4H-SiC (P63mc), P on C's site next to Sc on Si's site, on the quasi-cubic site of C and the quasi-cubic site of Si, net spin 1 μB at charge +1 and 0 μB at charge 0; r2SCAN + one-dimensional multiphonon theory with HSE06 coupling (remark: near or past the s-wave limit, so it only shows fast capture; such values missed their lab check badly, and real capture can be far faster); direct multiphonon hole capture cross-section at room temperature, charge state 0: 2.3e-14 cm²
RhCl3 on Cl-precovered Rh(111) (6.0 Cl/nm²), 1.01 nm² cell; rev-vdW-DF2 (remark: this method missed its lab check on clean surfaces; an adsorbed state may be short-lived); ΔE_ads (negative for stable adsorption): -2.90 eV
amorphous In-Zn oxide (In:Zn = 5:1), O atom (neighbours Zn at 1.92 Å (which has 4 O), In at 2.05 Å (5 O), In at 2.12 Å (5 O); 2.47 Å from the defect) at an O vacancy (charge +2; the missing O was bonded to 3 In; nearest metals In at 2.2 Å, In at 2.4 Å, In at 2.7 Å, Zn at 2.9 Å and In at 3.4 Å); r²SCAN (remark: such values missed their lab check; a learned potential made the glass; the sign means little, as η is near 1); ¹⁷O NMR quadrupolar coupling parameter C_Q: 2.77 MHz; ηQ: 0.89
amorphous Ta2O5 surface with 4.7 OH groups per square nanometer, reaction O-H* + Hf(NEtMe)4 → O-Hf(NEtMe)3* + HNEtMe (first ligand exchange), 1.27 nm² cell; HSE06-D3(BJ)//r2SCAN+rVV10 (remark: r2SCAN+rVV10 missed its lab check on barriers; no saddle was found; one patch of a glass that a learned potential made); largest energy rise from any state to any later state along the reaction coordinate, including product desorption: 0.76 eV